First-principles data

At the r2SCAN+rVV10 level, polar orthorhombic (Pca21) HfO2 with Y on 6.25% of the cation sites and compensating vacancies on 1.56% of the O sites ((001) film at -3% biaxial strain, one quasi-random Hf30Y2O63 cell) shows a mean Born effective charge of Y of 4.00 e, a mean Born effective charge of Hf of 5.18 e and a mean Born effective charge of O of -2.59 e.
According to r2SCAN+rVV10, polar orthorhombic (Pca21) ZrO2 with Y on 12.5% of the cation sites, Ti on 6.25% of the cation sites and compensating vacancies on 3.12% of the O sites (stress-free, one quasi-random Zr26Y4Ti2O62 cell) (remark: the polar phase is strongly distorted) has a mean Born effective charge of Y of 4.03 e, a mean Born effective charge of Zr of 5.33 e, a mean Born effective charge of Ti of 4.91 e and a mean Born effective charge of O of -2.65 e.
According to r2SCAN+rVV10, Y-Nb co-doped m-ZrO₂ (P21/c), 6.25 cat% Y and 6.25 cat% Nb (on a (001) polar-phase template at -2% epitaxial strain, in its own energetically favored orientation, one Zr₂₈Y₂Nb₂O₆₄ quasirandom configuration) has a mean Born effective charge of Y of 4.02 e, a mean Born effective charge of Zr of 5.33 e, a mean Born effective charge of Nb of 6.31 e and a mean Born effective charge of O of -2.66 e.
At the r2SCAN+rVV10 level, t-HfO₂:Y (P42/nmc) with 6.25% Y on the cation sublattice and 1.56% charge-compensating V_O on the O sublattice (fully relaxed, single Hf₃₀Y₂O₆₃ SQS) shows a mean Born effective charge of Y of 3.97 e, a mean Born effective charge of Hf of 5.25 e and a mean Born effective charge of O of -2.63 e.
At the r2SCAN+rVV10 level, t-ZrO₂:Y (P42/nmc) with 12.5% Y on the cation sublattice and 3.12% charge-compensating V_O on the O sublattice (on a (001) polar-phase template at +2% epitaxial strain, in its own energetically favored orientation, one Zr₂₈Y₄O₆₂ quasirandom configuration) (remark: the tetragonal cell is distorted, and is tetragonal only on average) shows a mean Born effective charge of Y of 3.92 e, a mean Born effective charge of Zr of 5.27 e and a mean Born effective charge of O of -2.63 e.
At the r2SCAN+rVV10 level, polar orthorhombic (Pca21) HfO2 with Y on 6.25% of the cation sites and Ta on 6.25% of the cation sites ((001) film at +2% biaxial strain, one quasi-random Hf28Y2Ta2O64 cell) shows a mean Born effective charge of Y of 3.98 e, a mean Born effective charge of Hf of 5.21 e, a mean Born effective charge of Ta of 6.16 e and a mean Born effective charge of O of -2.60 e.
According to r2SCAN+rVV10, Y,F-codoped polar orthorhombic ZrO₂ (Pca2₁) with Y on 12.5% of cation sites and F on 6.25% of anion sites (fully relaxed, single Zr₂₈Y₄O₆₀F₄ SQS) has a mean Born effective charge of Y of 4.00 e, a mean Born effective charge of Zr of 5.30 e, a mean Born effective charge of O of -2.64 e and a mean Born effective charge of F of -1.54 e.
At the r2SCAN+rVV10 level, polar orthorhombic (Pca21) Hf₀.₅Zr₀.₅O₂ with Y on 6.25% of the cation sites and Ta on 6.25% of the cation sites (fully relaxed, single Hf₁₄Zr₁₄Y₂Ta₂O₆₄ SQS) shows a mean Born effective charge of Y of 4.01 e, a mean Born effective charge of Hf of 5.25 e, a mean Born effective charge of Zr of 5.34 e, a mean Born effective charge of Ta of 6.23 e and a mean Born effective charge of O of -2.64 e.